Simulation summary

[r²SCAN] CuAlSn2 (space group Cmmm): magnetic moment = 0.00 μ_B/atom